Calculated properties

With DFT-r2SCAN, we obtain for MoPd9Zn2 (P4/mmm) a states at the Fermi level per eV per atom of its element (Mo 4d) of 1.10, a states at the Fermi level per eV per atom of its element (Pd 4d) of 0.64 and a states at the Fermi level per eV per atom of its element (Zn 3d) of 0.010.

With r²SCAN+U, we obtain for BaVO3 (barium vanadium oxide) (C222_1) a magnetisation of 0.18 T.

With r²SCAN+U, we obtain for MnFe(PO4)2 (Pmn2_1) a gap slope with pressure of -38.0 meV/GPa, a calculated gap slope with log volume of 2.03 eV, a calculated least direct gap slope with log volume of 2.26 eV, a log moment slope with log volume of 0.10 and a hydrostatic bulk modulus of 53.5 GPa.

With DFT-HSE06, we obtain for AgBiSe2 (silver bismuth selenide) (P-3m1) a calculated least direct gap of 1.37 eV, a calculated band gap with spin-orbit coupling of 0.45 eV and a calculated least direct gap with spin-orbit coupling of 1.00 eV.

Calculations on AmClF2 (Cmcm) with r²SCAN shifted to the HSE06 gap yield an onset of direct absorption at 1 per μm of 3.33 eV, a calculated onset above band gap of 0.16 eV, an onset of direct absorption at 10 per μm of 7.87 eV, a direct absorption at 589 nm of 0.00 per μm and an efficiency of an ideal solar cell 0.5 μm thick by direct absorption of 1.9 %.

Calculations on Zr2PTe (P6_3/mmc) with DFT-r2SCAN yield a volume of 22 Å³/atom.

Calculations on SrPtAuSn2 intermetallic (P4/nmm) with DFT-r2SCAN yield an absorption of a small sphere in water (400 to 700 nm) of 27 μm²/μm³ and an absorption of a small sphere in water (700 to 1350 nm) of 6.0 μm²/μm³.

With DFT-HSE06, we obtain for ErScS3 (erbium scandium sulfide) (Pnma) (remark: 4f levels left out) a calculated band gap of 2.7 eV.